Calculated properties

formula, system, method, remark, recoil energy at the ejection threshold [eV], ratio of threshold recoil energy to frozen-atom removal energy
"Si(100)-(2×1), with one OH and one H on each dimer, and every OH on the same side of the row, then modified (OH replaced by Cl: 3.4 per nm²)", "recoil ejection of SiCl from the surface, kick along the outward normal to the group SiCl as a whole, which has 3 Si-Si bonds to the surface and whose Si lies 1.95 Å below the highest atom, 1.18 nm² cell at 0 K", r²SCAN molecular dynamics, this method missed its lab check on differences between elements' cohesive energies; the threshold for a recoil of one of its atoms alone could be quite different, 9.74, 1.55
β-phase Si3N4(0001) functionalized with 6.0 NH2 nm⁻² and 6.0 NH nm⁻², "recoil ejection of NH from the surface, center-of-mass impulse on NH along the outward normal, with its N atom 2.35 Å below the highest atom and 2 N-Si bonds to the substrate, cell area 1.50 nm², T = 0 K", r²SCAN molecular dynamics, not checked against measurements; the threshold for a recoil of one of its atoms alone could be quite different, 11.0, 1.48
"fluorinated MgO(111), with 13.1 bridging F per nm²", "recoil ejection of MgF from the surface, kick along the outward normal to the group MgF as a whole with ligands that it shared with its neighbours, which has 3 Mg-O, 2 Mg-F and 2 F-Mg bonds to the surface and whose Mg lies 0.96 Å below the highest atom, 0.91 nm² cell at 0 K", r²SCAN molecular dynamics, not checked against measurements; it probably has to squeeze past another atom; the threshold for a recoil of one of its atoms alone could be quite different, 13.8, 1.26
initially clean Cu(111) with 1.5 Cl atoms added per nm², "recoil ejection of Cl from the surface, Cl knocked outward at 0° to the surface normal, no atom higher, 3 Cl-Cu bonds to the substrate, 0.66 nm² supercell at 0 K", r²SCAN molecular dynamics, this method missed its lab check on differences between elements' cohesive energies, 3.57, 1.03